According to DFT-r2SCAN, palladium tetrafluoride (space group Fdd2) has a r2SCAN gap without SOC of 1.29 eV.